Calculated properties

Formula; Case; Theory; Remark; Total electron-impact ionization cross section at 8 eV [Å²]; Total electron-impact ionization cross section at 10 eV [Å²]; Total electron-impact ionization cross section at 12 eV [Å²]; Total electron-impact ionization cross section at 15 eV [Å²]; Total electron-impact ionization cross section at 20 eV [Å²]; Total electron-impact ionization cross section at 30 eV [Å²]
gaseous Mo(iPrCp)H; name: hydrido(isopropylcyclopentadienyl)molybdenum; binary-encounter-Bethe (BEB) theory on Hartree-Fock orbitals with an ωB97M-V threshold; "not checked against measurements; Hartree-Fock's electronic state may differ from DFT's; a ground state's spin is unsure"; 0.242; 0.912; 2.34; 4.76; 9.82; 17.1